DFT results

formula	symmetry	functional	formation energy per atom [eV per atom]	experiment
barium monoaluminate (BaAl2O4)	P212121, No. 19	r2SCAN	-3.33	BaAl2O4 (P63): formation enthalpy -2327.6 kJ/mol (298 K)